Simulation summary

Compound	Space group	Theory	Remark	Energy of mixing from Y2CoGa2 and Y2CoIn2 in the C2/m structure [meV/atom]
Y4Co2InGa3	Cm, no. 8	PET-OMat-S (machine-learned potential)	doubtful: the cell and its end members may not have kept one structure	17.28